Compound, System, Method, Remark, Electron barrier (interface that the polarization points away from) [eV], Electron barrier (interface that the polarization points toward) [eV], Hole barrier (interface that the polarization points away from) [eV], Hole barrier (interface that the polarization points toward) [eV]
short-circuited Ru(0001)/Hf0.5Zr0.5O2(111)/Ru(0001) capacitor with a polar Pca2_1 film, "6 cation planes thick, ordered alloy, hcp Ru strained to fit the film, abrupt single-domain model, polarization counted from cubic fluorite, with Hf in place of all the outermost cations at its top interface, polarized toward the top interface", HSE06 band edges on the r²SCAN+rVV10 line-up, this method missed its lab check, 2.23, 2.35, 3.50, 3.39
ferroelectric o-phase (Pca21) Hf0.5Zr0.5O2 (001) layer between two grounded Ti-terminated TiN (111) contacts, "8 cation planes thick, ordered alloy, rock-salt TiN strained to fit the film, abrupt single-domain model, polarization counted from cubic fluorite, with Hf in place of all the outermost cations at its top interface, polarized toward the top interface", r²SCAN+rVV10, the same calculation in HSE06 missed its lab check, 0.91, 0.99, 3.72, 3.64